Calculated properties

crystal & symmetry & functional & N(E) within ~0.2 eV of E$_{F}$ [states/eV per atom] \\
\hline
AuIn$_{2}$Sn$_{2}$ & C2/m & DFT-PBEsol & 0.439 \\